Simulation summary

Task: estimate the r²SCAN+rVV10 result for BaMgZnBi2 (space group No. 156).
Answer: theoretical electronic band gap 0.00 eV

Task: estimate the r²SCAN result for Sr2W2N5 (space group No. 12).
Answer: theoretical electronic band gap 0.00 eV